Simulation summary

Formula, Space group, Method, Computed energy gap [eV]
SnIrTe, "P21/c, monoclinic", G0W0 with spin-orbit coupling, 0.44
Gd15BiO24, "R3, rhombohedral", HSE06, 4.46